Computed values

formula & case & functional & remark & C_Q (e²qQ/h) of ¹⁷O [MHz] \\
\hline
amorphous In-Zn-O with In:Zn = 1:1 & O atom (bonded to 2 In and 1 Zn; 3.29 Å from the defect) at interstitial H (charge -1; as H on metal; nearest metals In at 1.8 Å, In at 2.7 Å, Zn at 2.9 Å, In at 2.9 Å and Zn at 3.5 Å) & HSE06 on r²SCAN geometries & such values missed their lab check; a learned potential made the glass; the structure isn't a minimum in HSE06; usually not the lowest form at this charge & 5.69 \\
amorphous In-Zn-O with In:Zn = 1:5 & O atom (bonded to 4 Zn; 1.80 Å from the defect) at interstitial H (charge -1; as a hydroxyl; nearest metals Zn at 2.5 Å, Zn at 2.5 Å, Zn at 2.6 Å, Zn at 2.7 Å and In at 2.9 Å) & LAK on r²SCAN geometries & such values missed their lab check; a learned potential made the glass; it may ionize in a larger cell; metals trap two of the electrons, and in HSE06 such forms are almost never as stable as charge +1; includes a lasting rearrangement of the glass & -2.16 \\